DFT results

Task: estimate the HSE06 ΔSCF on r2SCAN geometries result for a nitrogen substitutional in C (carbon) (Fd-3m, No. 227) (charge -1, atom: C with 1 N at 1.44 Å and 3 C at 1.52 to 1.56 Å, 1.4 Å from the defect) (remark: such values missed their lab check).
Answer: C 1s binding energy shift with respect to the pristine bulk 0.04 eV

Task: estimate the scalar-relativistic LDA result for an isolated pair of neutral He and S atoms (lowest electronic state found, classical scattering by the repulsive part of the potential, by centre-of-mass energy) (remark: not checked against measurements).
Answer: elastic momentum-transfer cross section Q_m at 100 eV 1.07 Å², elastic momentum-transfer cross section Q_m at 300 eV 0.516 Å², elastic momentum-transfer cross section Q_m at 1000 eV 0.165 Å² and elastic momentum-transfer cross section Q_m at 3000 eV 0.0478 Å²

Task: estimate the HSE06 ΔSCF on r2SCAN+rVV10 geometries result for bare non-crystalline InGaZnO4 (remark: its lab check passed, but had no case like this; one small patch, and a learned potential made the glass).
Answer: interior O 1s XPS peak position (ca. 5 Å deep) on a vacuum-referenced binding-energy scale calibrated with one measured line 536.05 eV

Task: estimate the PBEsol on HSE06 geometries result for substitutional lanthanum on the hafnium site in monoclinic hafnium oxide (charge 0, spin 1/2, about C1 symmetry, nucleus: Hf with 7 O at 2.03 to 2.22 Å, 3.12 Å from the atom with the most spin) (remark: the isotropic part lacks core polarization).
Answer: isotropic hyperfine coupling constant of ¹⁷⁷Hf -6.70 MHz and axial hyperfine constant b of hafnium-177 with A∥ = a + 2b -0.23 MHz

Task: estimate the rev-vdW-DF2 result for PCl3 on an initially clean (110) surface of RuAl (coverage 1.00 per nm², reacted: split into P (on Al and Ru) and 3 × Cl (on Al and Ru), 3 P-Cl bonds opened) (remark: the same calculation in r2SCAN+rVV10 missed its lab check; other products may be lower).
Answer: energy change on reactive adsorption of the gas-phase molecule (negative if exothermic) -5.79 eV

Task: estimate the r2SCAN+rVV10 result for MoS2 (4 ML, layer sequence AbA BcB CbC BcB) (sites lettered from the bottom, anions in capitals) (remark: not checked against measurements).
Answer: valence-band maximum (VBM) at Γ vs. vacuum above the slab -5.558 eV, projected weight of the highest-energy valence band state on layer 1 from the bottom 10 %, projected weight of the highest-energy valence band state on layer 2 from the bottom 40 %, projected weight of the highest-energy valence band state on layer 3 from the bottom 40 %, projected weight of the highest-energy valence band state on layer 4 from the bottom 10 % and CB edge position (K point) vs. top vacuum level -4.439 eV

Task: estimate the rev-vdW-DF2 result for the reaction Ru(cymene)(tmm)* + O* → Ru(cymene)* + CH2C(CH2)CH2O* on Ru(0001) (cymene: p-cymene, tmm: trimethylenemethane) (remark: this method puts whole depositions too far uphill).
Answer: reaction energy E_rxn, non-interacting separate adsorbates -1.79 eV

Q: What does PBEsol on r2SCAN+rVV10 geometries give for a ferroelectric Pca2_1 Hf0.5Zr0.5O2(001) film sandwiched between Mo(110) electrodes under short-circuit conditions (8 cation planes thick, ordered alloy, bcc Mo strained to fit the film, abrupt single-domain model, polarization counted from cubic fluorite, with Ta in place of all the outermost cations and 1/2 O added for each outermost cation at its top interface, polarized toward the top interface) (remark: not checked against measurements)?
A: The internal electric field along the film normal (positive along the polarization) is -2.1 MV/cm.

Q: What does PBEsol with a finer k-mesh on r2SCAN+rVV10 geometries give for a ferroelectric Pca2_1 ZrO2(001) film sandwiched between Pt(111) electrodes under short-circuit conditions (8 cation planes thick, fcc Pt strained to fit the film, abrupt single-domain model, polarization counted from cubic fluorite) (remark: the same calculation in HSE06 missed its lab check; the electrode is strained by up to 5.3%; an electrode reconstructed)?
A: The Φ_n (P pointing away from the interface) is 2.29 eV, the Φ_n (P pointing toward the interface) is 2.37 eV, the hole injection barrier at the electrode from which the polarization points away is 1.53 eV and the Φ_p (P pointing toward the interface) is 1.44 eV.

Q: What does RPBE//r2SCAN+rVV10 give for the etch step *NbF4 + *F → NbF5(g) (the Nb is an adatom, and takes F from the terrace) on Nb(110) with 3.3 F/nm² on the terrace (1.23 nm² cell) (remark: not checked against measurements)?
A: The reaction energy including product desorption is 1.88 eV, the reaction energy with the adsorbed products as the final state is 0.85 eV and the energy of the desorbed gaseous product relative to its adsorbed state is 1.03 eV.

Q: What does HSE06 ΔSCF on r2SCAN+rVV10 geometries give for an F atom (in FS; bonded to S) of reacted SF4 (split into FS (on Si) and 3 × F (on Si)) on clean (100) surface of silicon with p(2×2) ordering of buckled dimers (coverage 0.85 per nm²) (remark: its lab check passed, but had no case like this; other products may be lower; less sure, as electrons probably drifted into a level that the hole pulls down)?
A: The F 1s binding energy (referenced to the vacuum level of the adsorbate-free surface, calibrated to one measured line) is 689.87 eV.

Q: What does rev-vdW-DF2 on r2SCAN+rVV10 geometries give for one Sn atom on a free-standing graphene membrane with a F-terminated nanopore made by removing one six-membered ring, with 6 rim atoms bearing one F each (remark: not checked against measurements; a trap on the path costs more to leave; the highest hop lies on one face, not in the crossing)?
A: The through-sheet diffusion barrier from where the atom lands is 0.56 eV.

Task: estimate the LAK on r2SCAN geometries result for an O atom (bonded to 1 In and 3 Ga; 2.83 Å from the defect) at an O vacancy holding one H (charge +1; as H on metal; the missing O was bonded to 1 In and 2 Ga; nearest metals Ga at 1.8 Å, In at 1.9 Å, Ga at 2.2 Å, Ga at 3.6 Å and Ga at 3.7 Å) in amorphous In-Ga-Zn-O (In:Ga:Zn = 1:2:1) (remark: such values missed their lab check; a learned potential made the glass; includes a lasting rearrangement of the glass; the sign means little, as η is near 1).
Answer: C_Q(¹⁷O) 4.05 MHz

Task: estimate the PBEsol on rescaled r2SCAN geometries result for C at a vacancy trap on the Ti sublattice of TiSi (titanium monosilicide) (Pnma, No. 62) (remark: not checked against measurements).
Answer: log10 of the vacancy-to-host-atom ratio at which half of the carbon is trapped at 100 °C -5.9, log10 of the vacancy-to-host-atom ratio at which half of the carbon is trapped at 400 °C -3.3 and log10 of the vacancy-to-host-atom ratio at which half of the carbon is trapped at 800 °C -2.0

Q: What does optB88-vdW//rev-vdW-DF2 give for titanium oxide (Ti5O9) (P-1, No. 2) (remark: not checked against measurements; its phonons are doubtful; open d shells are described poorly without a U; a lower electronic state may exist)?
A: The harmonic formation free energy at 200 °C relative to solid Ti and gaseous O2 at 1 bar is -2.974 eV atom⁻¹, the harmonic formation free energy at 300 °C relative to solid Ti and gaseous O2 at 1 bar is -2.915 eV atom⁻¹ and the harmonic formation free energy at 400 °C relative to solid Ti and gaseous O2 at 1 bar is -2.856 eV atom⁻¹.

Task: estimate the scalar-relativistic Hartree-Fock result for a free pair of neutral tin and osmium atoms (lowest electronic state found, relative to the separate atoms) (remark: not checked against measurements; lacks spin-orbit coupling, which matters here).
Answer: pair potential V(r) at r = 1.8 Å 10.65 eV, pair potential V(r) at r = 2 Å 3.599 eV and pair potential V(r) at r = 2.2 Å 0.598 eV

Q: What does r2SCAN+rVV10 give for cubic zinc-blende AlN with 12.5% of the cations substituted by B and 12.5% by Y (stress-free, one quasi-random Al36B6Y6N48 cell) (remark: not checked against measurements)?
A: The energy relative to the wurtzite phase is 48.7 meV per formula unit.

Q: What does DFT-HSE06 give for an O₂Si-back-bonded Si dangling bond near the SiO2/Si(001) interface of model 2 (0.9 Å into the amorphous SiO2 from interface 1, total charge 0, reaction: Si-H → H in one of that atom's back bonds) (remark: one path at one site in one model; the bonds that change differ from those named; this method missed its lab check)?
A: The barrier for the forward reaction is 2.52 eV, the back-reaction barrier, E_b,rev is 1.29 eV and the reaction energy, ΔE is 1.23 eV.

Task: estimate the ωB97M-V/SMD//B3LYP-D4 with 12 explicit outer waters result for the aqueous equilibrium [GeF(OH)4]⁻ + HF ⇌ [GeF2(OH)3]⁻ + H2O (remark: not checked against measurements, and ωB97M-V/SMD's mean absolute error on binding constants is 1.8 log units).
Answer: decadic logarithm of K_eq at 25 °C 5.2 and standard molar Gibbs energy of reaction at 25 °C -29.5 kJ/mol

Task: estimate the harmonic transition-state theory on RPBE//rev-vdW-DF2 result for the reaction SiH3Cl* → SiH2Cl* + H* on Si-terminated CoSi2(111) precovered with 5.4 SiCl per nm² (1.12 nm² cell) (remark: DFT didn't follow the whole path).
Answer: log10(k_rev/s⁻¹) at 300 °C, per site at unit coverages 3.3

Task: estimate the r2SCAN+rVV10 result for the reaction HCl(g) → HCl(surface, split or whole) on α-cristobalite SiO2(101) with 4.9 single silanols per nm², after adsorbing 4.9 HCl per nm² (1.63 nm² cell) (remark: not checked against measurements).
Answer: average reaction energy from zero to this coverage -0.54 eV and avg. reaction energy, initial coverage 3.7 nm⁻², final coverage as stated -0.56 eV

Q: What does B3LYP-D4/C-PCM with no outer waters give for [Ti(C4H6NO4)(OH)3(H2O)](aq) (distorted octahedral, singlet, ligand bound by 1 amine N and 1 carboxyl O, protonated at carboxyl O; ligand, in any protonation state: L-aspartate)?
A: The Ti–O_carboxyl bond distance is 2.019 Å, the bond distance between the titanium centre and the ligand's amine N atom is 2.255 Å, the smallest Ti–O bond length to a hydroxido ligand is 1.837 Å, the Ti–OH bond length (max) is 1.851 Å and the length of the Ti–O(aqua) bond is 2.284 Å.

Q: What does r2SCAN+rVV10 give for one Ar atom in amorphous sp²-bonded BN (at one cell's lowest site, centred 2.85 Å from the nearest atom of the undisturbed glass, closest contact Ar to B 3.09 Å, at rest) (remark: the glass is a bond-switching model; bonds of the glass change; counted from a lower form of the glass)?
A: The highest harmonic frequency of the guest (host atoms fixed) is 130 cm-1, the 2nd highest harmonic normal-mode frequency of the gas species with the glass network fixed is 90 cm-1 and the harmonic wavenumber ν̃ of the 3rd highest guest mode in a rigid glass matrix is 70 cm-1.

Q: What does rev-vdW-DF2 give for the loss of one F atom from adsorbed AlF2 to the Ir(111) surface, leaving AlF* and F* (remark: this method missed its lab check)?
A: The E_a from the adsorbed reactant is 1.25 eV.